1. ScAs on top of Si(100): r²SCAN with HSE06 band edges (remark: this method failed its lab check) electron Schottky barrier 0.19 eV, hole Schottky barrier 0.93 eV
2. Ir2Si on top of Si(110), with S segregation: r²SCAN with HSE06 band edges (remark: this method failed its lab check) electron Schottky barrier 0.26 eV, hole Schottky barrier 0.86 eV